Simulation summary

crystal  symmetry  system  theory  remark  transverse strain (along [001], at 19% compressive strain) [%]  transverse strain (along [001], at 20% compressive strain) [%]  transverse strain (along [001], at 22% compressive strain) [%]
Rh (elemental rhodium)  Fm-3m, #225  in compression along [110], other stresses relaxed  r2SCAN  past the first instability in r2SCAN  20.9  22.8  26.0